DFT results

formula  symmetry  functional  remark  energy of mixing from TiCoSb and ZrCoSb in the F-43m structure [meV/atom]
ZrTiCo2Sb2  P-4m2  LAK  doubtful: it includes the strain energy of another functional's geometry  19.72